{"formula": "Mo3Rh5", "sg": "Amm2, orthorhombic", "case": "Ta at the Mo position (site 3 of 3), 1 in 12", "xc": "DFT-PBEsol", "mean density of states in a window of roughly ±0.4 eV centred on E_F [states/eV per atom]": 0.794}
{"formula": "ScRu4Sn6(001) surface", "sg": "I-42m, tetragonal", "case": "9.8 Å film", "xc": "DFT (r2SCAN)", "average nearest-neighbor distance [Å]": 2.656, "film thickness measured between the outermost atomic centers [Å]": 8.919, "smallest interatomic separation [Å]": 2.561}
{"formula": "KMgSbBr5Cl", "sg": "P1, triclinic", "xc": "DFT (r2SCAN)", "heat of formation [eV atom⁻¹]": -1.48}
{"formula": "Pd8Al2Sb(100) surface", "sg": "C2/m, monoclinic", "case": "19.8 Å film", "xc": "SevenNet-l3i5 (machine-learned potential)", "surface energy per unit area [J m-2]": 1.52}